Calculated properties

Crystal  Symmetry  Case  Method  Remark  Result
non-crystalline TiO2  -  one H2 molecule, guest stationary in the most stable position of one cell, its centre 2.45 Å from the nearest atom of the empty glass, nearest guest–host pair H–O at 2.14 Å  r2SCAN+rVV10  a learned potential made the glass  highest harmonic frequency from the guest-only partial Hessian 4340 cm⁻¹; ω_harm of the guest (2nd highest mode, fixed host) 560 cm⁻¹; 3rd highest harmonic normal-mode frequency of the gas species with the glass network fixed 510 cm⁻¹; 4th highest harmonic normal-mode frequency of the gas species with the glass network fixed 450 cm⁻¹; 5th highest harmonic normal-mode frequency of the gas species with the glass network fixed 390 cm⁻¹; 6th highest harmonic normal-mode frequency of the gas species with the glass network fixed 300 cm⁻¹
H-passivated Si(100)-2×1 (one H on every dimer atom) after an uptake of 2.5 HCl/nm²  -  recoil ejection of H from the surface, 4.171 eV primary knock-on atom H, 0.32 Å deeper than the outermost atom, 1 H–Si bond to the slab, directed along the normal toward vacuum, 1.18 nm² cell, 0 K, one simulation  r2SCAN molecular dynamics  -  normal component of the H kinetic energy after 1.96 fs 3.42 eV; normal component of the H kinetic energy after 4.27 fs 1.97 eV; normal component of the H kinetic energy after 7.42 fs 0.83 eV; normal component of the H kinetic energy after 11.76 fs 0.40 eV; normal component of the H kinetic energy after 19.39 fs 0.23 eV
added Ru atom in a-Zr2Al2O7  -  q = -1 e, Fermi level in mid-gap, arithmetic mean over the global-minimum sites of the cells  r²SCAN  not checked against measurements; a learned potential made the glass  solution energy relative to bulk Ru 4.79 eV; solution energy relative to a free Ru atom -1.48 eV
gaseous GeH2(iBu)  -  name: dihydrido(isobutyl)germanium  ωB97X-D3(BJ)  -  net Hirshfeld charge on the Ge atom 0.19 e; Hirshfeld partial charge of each terminal H ligand at the Ge center -0.07 e; Hirshfeld charge on the isobutyl ligand -0.05 e; integrated spin density on the Ge atom (Hirshfeld partitioning) 0.78; Hirshfeld spin density on each terminal H of the central Ge atom 0.05; Hirshfeld spin population on the isobutyl ligand 0.11
low quartz (SiO2)  -  Si-site P next to a vacancy on the Si sublattice, charge 0, spin 1/2, about C1 symmetry, nucleus: P with 4 O at 1.45 to 1.58 Å, part of the defect, 3.87 Å from the atom with the most spin  PBEsol on HSE06 geometries  -  spin density integrated over the atom's Voronoi cell 0.000 electrons
Al2O3-on-Al0.25Ga0.75N heterostructure with (0001) substrate orientation  -  N vacancy (charge +3; 1.5 Å into the Al0.25Ga0.75N from the interface at the Ga face (0001) of Al0.25Ga0.75N; nearest its centre are O at 0.1 Å, Ga at 1.9 Å and Al at 2.0 Å) in a stack  PBEsol on HSE06 geometries  atoms' shifts narrowly missed their lab check; one small model of the interface; the glass has partly ordered; includes a wider rearrangement of the stack; atoms move off their sites  initial-state N 1s binding-energy shift caused by the defect (one atom 3.1 Å from the defect's centre, the 5th highest in value of 5 sorts there) 0.76 eV; initial-state N 1s binding-energy shift caused by the defect (one atom 3.1 Å from the defect's centre, the 4th highest in value of 5 sorts there) 0.82 eV; initial-state N 1s binding-energy shift caused by the defect (mean over 2 atoms 3.1 Å from the defect's centre, the 3rd highest in value of 5 sorts there) 0.91 eV; defect-induced ΔEB(N 1s) (initial state, one atom 3.1 Å from the defect center, 2nd highest of 5 distinct values there) 0.97 eV; initial-state N 1s core-electron binding energy shift (ΔCEBE) induced by the defect on one atom lying 3.1 Å from its centre, the highest in value of 5 classes at that radius 1.26 eV; defect-induced N 1s XPS binding energy shift in the initial-state approximation for the one atom of the lower-valued of 2 types located 3.2 Å from the center of the defect 0.97 eV
N-incorporated SiO2 on Si(110)  -  Si atom (bonded to 2 O at 1.60 to 1.61 Å and 2 N at 1.69 to 1.73 Å; 0.8 Å into the amorphous SiO2 from the interface) in a stack  PBEsol ΔSCF on HSE06 geometries  atoms' shifts narrowly missed their lab check; one small model of the interface; the frozen core made Si's shifts 12% too large in test molecules; includes this model's interface dipole  ΔEB(Si 2p) referenced to the average line position inside the silicon 2.23 eV; initial-state contribution to the Si 2p core-level shift relative to the mean line inside the Si 0.71 eV; Si 2p binding-energy shift due to final-state effects (reference: average line inside the silicon) 1.52 eV
CH3C(O)CHC(CH2)O adsorbed on Al/Co-terminated CoAl(110)  -  -  rev-vdW-DF2  -  q_ads (Bader) -1.90 e; adsorbate-induced work function change, one adsorbate per 0.91 nm² -0.46 eV; ω_max of the adsorbate (harmonic) 3098 cm⁻¹
B segregated at the Σ9 (221)[1-10] symmetric tilt grain boundary in bcc Mo  -  solute coverage of one atom per 0.89 nm²  r²SCAN  not checked against measurements  energy change on moving the solute from an interstitial site in bulk Mo to its most stable site on either fracture surface -2.29 eV
alpha-Al2O3  R-3c  Al-site Sb  G₀W₀@r2SCAN + r2SCAN relaxation energies  a charge may not be stable; an unsure finite-size correction; the host's gap may be too narrow; not converged with the cell's size; not checked against measurements  transition level ε(2-/4-) measured from the VBM 8.79 eV
Al3GaP4  P-43m  Al-site Mo, ordered phase of the alloy  HSE06  -  ZPL position for hole capture by a center of charge 0 1.27 eV; reorganization energy for hole capture by the q = 0 defect 0.12 eV; free-to-bound emission peak (radiative hole capture, initial q = 0) 1.15 eV; luminescence band width at 300 K for capture of a hole by the defect with charge 0 0.18 eV
gaseous aniline  -  C atom (bonded to H and 2 C; C-C 1.39 Å; the lower in binding energy of 2 such), isolated molecule  RPBE ΔSCF on r2SCAN+rVV10 geometries  -  C 1s ionization potential (IP, relative to vacuum, aligned to one experimental line) 289.60 eV; carbon 1s core-electron binding energy shift (ΔCEBE) from C bonded to 4 H in gaseous CH4 -1.24 eV
ferroelectric TaLiO3  R3c  Li-site Hf  DD-RSH-CAM  -  ZPL position for hole capture by a center of charge +2 5.98 eV; reorganization energy for hole capture by the q = +2 defect 1.16 eV; mean phonon energy ħω for hole capture at q = +2 80 meV; lower bound on the electron–phonon coupling strength (Huang–Rhys S) for hole capture at defect charge +2 14.5; classical NMP hole-capture barrier (initial charge state +2) 5.01 eV; free-to-bound emission peak (radiative hole capture, initial q = +2) 4.82 eV
formation of cyclo[CH2CH2CHCHCH]* and H* from cyclo[CH2CH2CH2CHCH]* on the Si termination of IrSi(011) (lattice constants b < a < c)  -  -  rev-vdW-DF2  -  transition-state C–H bond length for the bond being broken 1.31 angstrom; transition-state imaginary-mode wavenumber with immobile slab atoms, sign dropped 421 cm⁻¹; total net Bader charge of the adsorbed species in the TS geometry -0.20 e; ZPVE correction to the forward barrier height -0.17 eV
Si–N bond cleavage in Si(NH2)2F-NHSiH3 (a silicon nitride cluster model) by OH⁻ with N(CH3)4⁺ in aqueous solution  -  1 M pre-complexed etchant, +3 explicit H2O, associative route  LC-ωPBE-D3(BJ)/SMD//B3LYP-D4  this method missed its lab check; probably overstates the barrier, as another protonated group would leave first; ωB97M-V's Si-N barriers are far below those from measured etch rates  activation free energy at 25 °C (largest rise from the reactants or any earlier minimum, on or off the pathway) 48.7 kJ mol⁻¹; decadic logarithm of the Eyring–Polanyi rate per bond in s⁻¹ at 25 °C with the pre-formed etchant complex at 1 mol dm⁻³ 4.3
GaInZnO4  R3m  Ga-site Li, using elemental reference phases for the atomic chemical potentials  HSE06  not checked against measurements  energy of formation for net charge -2 with the electron chemical potential at the VBM 6.72 eV